Calculated properties

crystal  space group  case  method  remark  result
SiO2 over Si3N4 (model #2)  -  N atom (bonded to 4 Si at 1.80 to 2.03 Å; 2.0 Å from the defect's centre; 5.5 Å into the amorphous Si3N4 from the interface) at a Si dangling bond (backed by three N) (charge +1; 6.4 Å into the amorphous Si3N4 from the interface) in a stack  HSE06 ΔSCF  atoms' shifts narrowly missed their lab check; one small model of the interface  core-level N 1s binding-energy shift (relative to the mean line inside the amorphous Si3N4 without the defect) 2.08 eV
diamond cubic Si  Fd-3m  oxygen–nitrogen complex (O_{i}–N_{Si}), charge -1, atom: N with 3 Si at 1.78 to 1.84 Å, part of the defect  PBEsol ΔSCF on r²SCAN geometries  such values missed their lab check; one k-point can split like atoms by about 0.3 eV  core-level N 1s binding-energy shift (relative to N on Si's site at charge -1) -0.03 eV
(010)-oriented monoclinic HfO2 between two (001)-oriented TiN electrodes with O added at an areal density of 3.7 nm⁻²  -  N atom (bonded to 4 Ti at 1.98 to 2.19 Å and 1 La at 2.50 Å; bonded to the added La; in the electrode's outer plane) at La on Ti's site (0.5 Å outside the electrode's outer plane) in a stack  r²SCAN ΔSCF  atoms' shifts narrowly missed their lab check; one small model of the interface  core-level N 1s binding-energy shift (relative to the same atom without the defect) -0.53 eV
hydroxylated monoclinic HfO2(-111), with 2.3 terminal OH and 2.3 bridging OH per nm²  -  N atom (in C8H21HfN2O; bonded to 2 C and Hf, and to Hf of the surface) of the adsorbed product of the step O-Hf(NEt2)3* + H2O → O-Hf(NEt2)2(OH)* + HNEt2 (earlier: Hf(NEt2)4 binds at O-H and loses NEt2 as HNEt2), coverage 0.76 per nm²  HSE06 ΔSCF on r²SCAN+rVV10 geometries  not checked against measurements; the product may have lower forms  core-level N 1s binding-energy shift (relative to N bonded to 2 C and Hf in gaseous Hf(NEt2)4) 0.60 eV
β-Ga2O3  C2/m  nitrogen interstitial, charge +3, atom: N with 3 O at 1.39 to 1.44 Å and 2 Ga at 2.29 to 2.30 Å, part of the defect  HSE06 ΔSCF on r²SCAN geometries  such values missed their lab check; metastable, as the same atoms form a lower defect  core-level N 1s binding-energy shift (relative to N on O's site at charge -1) 9.41 eV
amorphous SiO2 with 4.1 OH per nm²  -  N atom (in C4H12NSi; bonded to H, C and Si; accepting an H bond from O) of the adsorbed product of the step O-H* + SiH2(NHtBu)2 → O-SiH2(NHtBu)* + tBuNH2, coverage 0.69 per nm²  HSE06 ΔSCF on r²SCAN+rVV10 geometries  not checked against measurements; one small patch, and a learned potential made the glass; the surface is metastable, as it has a lower form; the product may have lower forms  core-level N 1s binding-energy shift (relative to N bonded to H, C and Si in gaseous SiH2(NHtBu)2) 0.74 eV
bare, unpassivated amorphous InGaZnO4  -  N atom (in C6H18N3Ti; bonded to 2 C and Ti) of reacted Ti(NMe2)4 (split into C6H18N3Ti (on O and Zn) and C2H6N (on Ga)), coverage 0.86 × 10¹⁴ cm⁻²  r²SCAN ΔSCF on r²SCAN+rVV10 geometries  not checked against measurements; one small patch, and a learned potential made the glass; other products may be lower  core-level N 1s binding-energy shift (relative to N bonded to 2 C and Ti in gaseous Ti(NMe2)4) 1.74 eV; initial-state part of the N 1s shift (relative to N bonded to 2 C and Ti in gaseous Ti(NMe2)4) 2.62 eV; final-state (screening) part of the N 1s shift (relative to N bonded to 2 C and Ti in gaseous Ti(NMe2)4) -0.88 eV
bare α-Al2O3(0001)  -  N atom (in C6H18N3Zr; bonded to 2 C and Zr) of reacted ZrCp(NMe2)3 (split into C6H18N3Zr (on Al and O) and C5H5 (on Al)), coverage 0.73 per nm²  PBEsol ΔSCF on r²SCAN+rVV10 geometries  not checked against measurements; other products may be lower  core-level N 1s binding-energy shift (relative to N bonded to 2 C and Zr in gaseous ZrCp(NMe2)3) 0.02 eV
uncovered (0001) face of cobalt  -  N atom (in C6H18N3Si; bonded to 2 C and Si) of reacted SiH(NMe2)3 (split into C6H18N3Si (on Co) and H (on Co)), coverage 1.19 × 10¹⁴ cm⁻²  RPBE ΔSCF on r²SCAN+rVV10 geometries  not checked against measurements; other products may be lower; the hole is probably overscreened in this small cell  core-level N 1s binding-energy shift (relative to N bonded to 2 C and Si in gaseous SiH(NMe2)3, after adding the adsorbate-free surface's work function) -0.45 eV
(0001) surface of ruthenium with every fcc hollow occupied by one hydrogen atom  -  N atom (in C8H25N4Ti, which has no bond to the surface; bonded to 2 C and Ti; one of 3 alike) of reacted Ti(NMe2)4 (turned into C8H25N4Ti (with H from the slab, with no bond to the surface)), coverage 0.99 × 10¹⁴ cm⁻²  r²SCAN ΔSCF on r²SCAN+rVV10 geometries  not checked against measurements; other products may be lower; the hole is probably overscreened in this small cell; a charge-transfer final state, so the main line may lie higher  core-level N 1s binding-energy shift (relative to N bonded to 2 C and Ti in gaseous Ti(NMe2)4, after adding the adsorbate-free surface's work function) 1.25 eV; final-state (screening) part of the N 1s shift (relative to N bonded to 2 C and Ti in gaseous Ti(NMe2)4, after adding the adsorbate-free surface's work function) -1.71 eV
bare NiSi(010), in the setting Pnma, whose b is the shortest axis  -  N atom (bonded to H, C and N, and to Ni of the surface) of intact adsorbed benzotriazole, coverage 0.89 per nm²  PBEsol ΔSCF on r²SCAN+rVV10 geometries  not checked against measurements; the thin slab distorts; the surface is metastable, as it has a lower form  core-level N 1s binding-energy shift (relative to N bonded to H, C and N in gaseous benzotriazole, after adding the adsorbate-free surface's work function) -1.72 eV
Si3N4 on Si(111)  -  N atom (bonded to 3 Si at 1.80 to 1.88 Å; 1.0 Å into the amorphous Si3N4 from the interface) in a stack  PBEsol ΔSCF on HSE06 geometries  atoms' shifts narrowly missed their lab check; one small model of the interface  core-level N 1s binding-energy shift (relative to the mean line inside the amorphous Si3N4) -0.04 eV; initial-state part of the N 1s shift (relative to the mean line inside the amorphous Si3N4) 0.80 eV; final-state (screening) part of the N 1s shift (relative to the mean line inside the amorphous Si3N4) -0.84 eV
zincite (ZnO)  -  vacancy–nitrogen complex (Vac_{O}–N_{O}), charge +1, atom: N with 4 Zn at 1.86 to 1.93 Å, part of the defect  r²SCAN ΔSCF  such values missed their lab check  core-level N 1s binding-energy shift (relative to N on O's site at charge -1) 1.08 eV; initial-state part of the N 1s shift (relative to N on O's site at charge -1) 1.13 eV; final-state (screening) part of the N 1s shift (relative to N on O's site at charge -1) -0.05 eV
(111) surface of iridium with 25% of its fcc hollows occupied by oxygen in a 2×2 superstructure  -  N atom (bonded to N, and to Ir of the surface) of intact adsorbed N2O, coverage 0.98 × 10¹⁴ cm⁻²  RPBE ΔSCF on r²SCAN+rVV10 geometries  not checked against measurements; at best metastable, as a reacted form is lower  core-level N 1s binding-energy shift (relative to N bonded to N in gaseous N2O, after adding the adsorbate-free surface's work function) -2.30 eV
β-Si3N4(0001) slab terminated by 6.0 NH2 and 6.0 NH per square nanometer of surface  -  N atom (in C4H15HfN4; bonded to 2 H and N; accepting an H bond from N) of the adsorbed product of the step N-Hf(NMe2)3* + N2H4 → N-Hf(NMe2)2(NHNH2)* + HNMe2 (earlier: Hf(NMe2)4 binds at N-H and loses NMe2 as HNMe2), coverage 0.67 × 10¹⁴ cm⁻²  HSE06 ΔSCF on r²SCAN+rVV10 geometries  not checked against measurements; the product may have lower forms  core-level N 1s binding-energy shift (relative to N bonded to 2 H and N in gaseous N2H4) -2.18 eV
uncovered (111) face of copper  -  N atom (bonded to 2 H and C, and to Cu of the surface) of intact adsorbed aniline, coverage 1.14 × 10¹⁴ cm⁻²  r²SCAN ΔSCF on r²SCAN+rVV10 geometries  not checked against measurements  core-level N 1s binding-energy shift (relative to N bonded to 2 H and C in gaseous aniline, after adding the adsorbate-free surface's work function) -0.18 eV; initial-state part of the N 1s shift (relative to N bonded to 2 H and C in gaseous aniline, after adding the adsorbate-free surface's work function) 2.38 eV; final-state (screening) part of the N 1s shift (relative to N bonded to 2 H and C in gaseous aniline, after adding the adsorbate-free surface's work function) -2.56 eV